| compound | case | theory | remark | infrared intensity (per cell, field normal to the surface) [km/mol] |
|---|---|---|---|---|
| SiO2(101) (α-cristobalite, 4.9 single silanols/nm²) | band of the O-H stretch of OH bonded to Hf (the 2nd highest in wavenumber of 3 such; one mode per cell) at the reacting site after the step O-Hf(C5H5)(OH)2* + H2O → O-Hf(OH)3* + CpH (earlier: HfCp(NMe2)3 binds at O-H and loses NMe2 as HNMe2, then H2O replaces the grafted group's NMe2 with OH, releasing HNMe2 (twice)), simulation cell of 1.6 nm² | r2SCAN+rVV10 | not checked against measurements; the product may have lower forms | 17 |